Computed values

Task: estimate the transition-state theory on PBE0-D3(BJ) on r2SCAN+rVV10 geometries result for one Ar atom in densified glassy SiO2 (remark: not checked against measurements; the glass is a bond-switching model; uncertain by an order of magnitude or more; a real film may be far more permeable).
Answer: dilute-gas permeability at 25 °C (log10 of the value in mol/(m s Pa), median of 5 cells) -53.4, dilute-gas permeability at 200 °C (log10 of the value in mol/(m s Pa), median of 5 cells) -39.0, dilute-gas permeability at 400 °C (log10 of the value in mol/(m s Pa), median of 5 cells) -31.6 and dilute-gas permeability at 900 °C (log10 of the value in mol/(m s Pa), median of 5 cells) -24.2

Task: estimate the transition-state theory on rev-vdW-DF2 on r2SCAN+rVV10 geometries result for one CO2 molecule in low-k organosilicate glass (SiCOH) with a 1:3 CH3:Si ratio (Si30C10O55H30 supercell) (remark: not checked against measurements; the glass is a bond-switching model; may hold only below about 10^5 Pa; uncertain by an order of magnitude or more; a real film may be far more permeable; in some cells one of the path's saddles is unconfirmed, so the barrier may be too low).
Answer: dilute-gas permeability at 25 °C (log10 of the value in mol/(m s Pa), median of 5 cells) -22.1

Task: estimate the transition-state theory on r2SCAN+rVV10 result for one CO molecule in porous OSG (SiCOH) network of composition Si27C18O45H54 with three Si atoms for every two methyl groups (at one cell's bottleneck, centred 3.03 Å from the nearest atom of the undisturbed glass, closest contact O to H 2.97 Å) (remark: not checked against measurements; the glass is a bond-switching model; the gas only turns or shifts at the saddle; the top is approximate, as no saddle converged; uncertain by an order of magnitude or more; a real film may be far more permeable).
Answer: decadic logarithm of the gas permeability coefficient in mol·m⁻¹·s⁻¹·Pa⁻¹ for that cell at infinite dilution and 25 °C -12.0, decadic logarithm of the gas permeability coefficient in mol·m⁻¹·s⁻¹·Pa⁻¹ for that cell at infinite dilution and 200 °C -12.4 and decadic logarithm of the gas permeability coefficient in mol·m⁻¹·s⁻¹·Pa⁻¹ for that cell at infinite dilution and 400 °C -12.6

Q: What does transition-state theory on r2SCAN on r2SCAN+rVV10 geometries give for one HF molecule in P2O5-SiO2 glass with an atomic ratio Si:P of 8:1 (model composition Si32P4O74) (remark: not checked against measurements; the glass is a bond-switching model; uncertain by an order of magnitude or more; a real film may be far more permeable; in some cells a lower path may be missing)?
A: The dilute-gas permeability at 200 °C (log10 of the value in mol/(m s Pa), median of 5 cells) is -15.8, the dilute-gas permeability at 400 °C (log10 of the value in mol/(m s Pa), median of 5 cells) is -15.5 and the dilute-gas permeability at 900 °C (log10 of the value in mol/(m s Pa), median of 5 cells) is -15.0.

Q: What does transition-state theory on r2SCAN+rVV10 give for one He atom in ZrO2 (amorphous) (at one cell's bottleneck, in a ring of 4 Zr and 4 O atoms, centred 0.52 Å from the nearest atom of the undisturbed glass, closest contact He to O 2.23 Å) (remark: not checked against measurements; a learned potential made the glass; bonds of the glass change; uncertain by an order of magnitude or more; a real film may be far more permeable)?
A: The decadic logarithm of the gas permeability coefficient in mol·m⁻¹·s⁻¹·Pa⁻¹ for that cell at infinite dilution and 25 °C is -46.7, the decadic logarithm of the gas permeability coefficient in mol·m⁻¹·s⁻¹·Pa⁻¹ for that cell at infinite dilution and 200 °C is -34.4 and the decadic logarithm of the gas permeability coefficient in mol·m⁻¹·s⁻¹·Pa⁻¹ for that cell at infinite dilution and 400 °C is -28.1.

Q: What does transition-state theory on r2SCAN+rVV10 give for one N2 molecule in non-crystalline SiO2 with 1 mol of OH per 6 mol of Si (simulation cell Si36O75H6) (at one cell's bottleneck, in a ring of 7 Si and 7 O atoms, centred 2.06 Å from the nearest atom of the undisturbed glass, closest contact N to H 2.26 Å) (remark: not checked against measurements; the glass is a bond-switching model; uncertain by an order of magnitude or more; a real film may be far more permeable)?
A: The decadic logarithm of the gas permeability coefficient in mol·m⁻¹·s⁻¹·Pa⁻¹ for that cell at infinite dilution and 25 °C is -40.5, the decadic logarithm of the gas permeability coefficient in mol·m⁻¹·s⁻¹·Pa⁻¹ for that cell at infinite dilution and 200 °C is -31.3 and the decadic logarithm of the gas permeability coefficient in mol·m⁻¹·s⁻¹·Pa⁻¹ for that cell at infinite dilution and 400 °C is -26.5.

Task: estimate the transition-state theory on PBE0-D3(BJ) on r2SCAN+rVV10 geometries result for one CO2 molecule in Si36N22C28H54 model of a-SiCN:H at 39 at% H (remark: not checked against measurements; the glass is a bond-switching model; may hold only below about 10^4 Pa; for the intact gas, which may also react with the glass; uncertain by an order of magnitude or more; a real film may be far more permeable; in some cells the top is approximate, as no saddle converged).
Answer: dilute-gas permeability at 25 °C (log10 of the value in mol/(m s Pa), median of 5 cells) -19.9

Task: estimate the transition-state theory on r2SCAN+rVV10 result for one H2 molecule in hydrogenated amorphous carbon (a-C:H) with 36% H (modelled as C96H54) (at one cell's bottleneck, in a ring of 23 C atoms, centred 1.64 Å from the nearest atom of the undisturbed glass, closest contact H to H 1.73 Å) (remark: this method missed its lab check on average over such films; the glass is a bond-switching model; uncertain by an order of magnitude or more; a real film may be far more permeable).
Answer: decadic logarithm of the gas permeability coefficient in mol·m⁻¹·s⁻¹·Pa⁻¹ for that cell at infinite dilution and 25 °C -27.3, decadic logarithm of the gas permeability coefficient in mol·m⁻¹·s⁻¹·Pa⁻¹ for that cell at infinite dilution and 200 °C -22.2 and decadic logarithm of the gas permeability coefficient in mol·m⁻¹·s⁻¹·Pa⁻¹ for that cell at infinite dilution and 400 °C -19.5